| Crystal | Symmetry | Functional | Theoretical smallest direct gap [eV] |
|---|---|---|---|
| W3MoTe8 | P-6m2 | hybrid DFT (HSE06) | 1.22 |